Calculated properties

1. 4H-SiC (P6₃mc), Tiᵢ defect, 4H polytype, charge 0, spin 1, about Cs symmetry, nucleus: Si with 4 C at 1.87 to 1.98 Å and 1 Ti at 2.40 Å, 2.4 Å from the atom with the most spin: DD-PBE0 on HSE06 geometries (remark: the ground state is unsure) spin density integrated over the atom's Voronoi cell 0.046 electrons
2. PH3 adsorbed on amorphous HfO2 with 6.7 OH per nm², coverage 0.84 per nm², intact: rev-vdW-DF2//r2SCAN+rVV10 (remark: not checked against measurements; one small patch, and a learned potential made the glass) energy of adsorption, negative when adsorption is favorable -0.50 eV
3. ZnInGaO4 (R3m), Au on In's site, ordered model, charge +2, no free-carrier scattering, 1e20 defects/cm³: HSE06 (partly with r2SCAN force constants) + T-matrix and Boltzmann transport (remark: the same calculation in r2SCAN missed its lab check on dopants that give free carriers; the defect's scattering is probably a little low; the change in the bonds probably reaches beyond the atoms calculated; the real, disordered material conducts heat much less well) mean defect-induced phonon scattering rate at 0.5 THz 0.029 ns⁻¹, mean defect-induced phonon scattering rate at 1 THz 0.42 ns⁻¹, mean defect-induced phonon scattering rate at 1.5 THz 2.3 ns⁻¹, mean defect-induced phonon scattering rate at 2 THz 10 ns⁻¹, mean defect-induced phonon scattering rate at 3 THz 61 ns⁻¹, mean defect-induced phonon scattering rate at 4 THz 85 ns⁻¹
4. (101) surface of α-cristobalite SiO₂ with 4.9 Q³ silanols/nm², band of the C-C stretch of CH3 bonded to C (mixed with the rock of CH3 bonded to C; 2 modes per cell) at the reacting site after the step O-H* + Mo(NtBu)2(NMe2)2 → O-Mo(NtBu)2(NMe2)* + HNMe2, supercell cross-section 1.6 nm²: rev-vdW-DF2 (remark: the product may have lower forms) average length of the bonds undergoing the stretching vibration 1.538 Å
5. the gas-phase oxidative addition Ru(cod)(CO)2 + H2 → RuH2(cod)(CO)2, cod: 1,5-cyclooctadiene: transition-state theory with Eckart tunneling on r2SCAN-D4//ωB97X-D3(BJ) (remark: the same calculation in ωB97M-V missed its lab check on rates; in ωB97M-V at 300 °C it's limited by collisions, so only an upper bound; overstated, as the saddle lies below the reactants; may be far slower at low pressure) log10 of the bimolecular rate constant in cm³/(molecule·s) at 100 °C (high-pressure limit) -8.8, log10 of the bimolecular rate constant in cm³/(molecule·s) at 200 °C (high-pressure limit) -8.8, log10 of the bimolecular rate constant in cm³/(molecule·s) at 300 °C (high-pressure limit) -8.9, log10 of the bimolecular rate constant in cm³/(molecule·s) at 400 °C (high-pressure limit) -9.2
6. baddeleyite (ZrO₂), Ge_Zr defect, spin magnetic moments of 0 and 1 μB in charge states 0 and -1, respectively: DD-r2SCAN (remark: one charge is never the lowest (negative U); from an extrapolated curve; such values missed their lab check) reorganisation energy λ for q = -1, starting at the q = 0 equilibrium geometry 1.85 eV, Huang–Rhys factor for lattice relaxation after the charge-state change 0 → -1, evaluated in charge state -1 58
7. Si₂H₆* → 2 SiH₃* on O-precovered Mo(110) (10.7 O/nm²), cell cross-section 1.12 nm^2: RPBE//rev-vdW-DF2 (remark: the layer has a lower arrangement that the search missed; the layer rearranges into a higher form than its reference, and a lower one may exist) ETS relative to the gas-phase reactant 0.94 eV
8. gaseous TeCl(NH2), name: amidochlorotellurium: ωB97M-V without VV10//ωB97X-D3(BJ) net dipole moment 1.84 D
9. the gas-phase reaction Fe(OAc)2 → Fe(OAc) + OAc: a collision-limit estimate on ωB97M-V//PBE0-D3(BJ) (remark: not checked against measurements; the functionals disagree widely; a ground state's spin is unsure) log10(k∞,max/s⁻¹) at 200 °C -35.1, log10(k∞,max/s⁻¹) at 300 °C -25.6, log10(k∞,max/s⁻¹) at 400 °C -18.9
10. CH₂CC* on Si-terminated TaSi₂(101̄2): rev-vdW-DF2 shortest C-Si distance (adsorbate C, surface Si) 1.89 Å, shortest C-Ta distance (adsorbate C, surface Ta) 2.29 Å, shortest H-Ta distance (adsorbate H, surface Ta) 2.19 Å, length of the longest C-C bond within the adsorbed species 1.45 Å, largest C-H bond length inside the adsorbate 1.13 Å
11. gaseous Cr(CO)4, name: tetracarbonylchromium: ωB97M-V//ωB97X-D3(BJ) change in anion energy upon geometry optimization from the neutral structure -0.17 eV
12. amorphous oxide with a metal composition of In:Ga:Zn = 1:3:6, Ga atom (bonded to 4 O; 3.29 Å from the defect) at an O vacancy (charge +2; the missing O was bonded to 1 In and 2 Zn; nearest metals In at 2.1 Å, Zn at 2.3 Å, Zn at 3.0 Å, Ga at 3.3 Å and Zn at 3.4 Å): r²SCAN (remark: such values missed their lab check; a learned potential made the glass) ⁷¹Ga C_Q -13.7 MHz, quadrupolar asymmetry parameter ηQ 0.45
13. gas-phase reaction CuCp(CNMe) → CuCp + CNMe, CNMe: methyl isocyanide: a collision-limit estimate on ωB97M-V//PBE0-D3(BJ) (remark: not checked against measurements; unsure, as CCSD(T) disagrees) log10(k∞,max/s⁻¹) at 200 °C -4.6, log10(k∞,max/s⁻¹) at 300 °C -0.8, log10(k∞,max/s⁻¹) at 400 °C 1.9
14. amorphous In-Ga-O with In:Ga = 1:1, O atom (bonded to 3 In and 1 Ga at 1.93 to 2.25 Å), pristine, quenched model 3: HSE06 on r2SCAN geometries (remark: such values missed their lab check; a learned potential made the glass) ¹⁷O quadrupolar coupling constant C_Q 2.58 MHz
15. cyclo[CH2CH2CHCHCH] adsorbed on Al/Sc-terminated Al3Sc(111): rev-vdW-DF2 net adsorbate charge (Bader partitioning of the electron density) -0.69 e, work-function difference between the surface with and without the adsorbate, one adsorbate per 1.16 nm² -0.50 eV, largest harmonic frequency of the adsorbed species 3108 1/cm
16. loss of one Br atom from adsorbed SiBrCH₃ to the surface, forming SiCH₃* and Br*, on Si-terminated WSi₂(112) in the tetragonal phase: RPBE//rev-vdW-DF2 transition-state energy relative to the adsorbed reactant 0.23 eV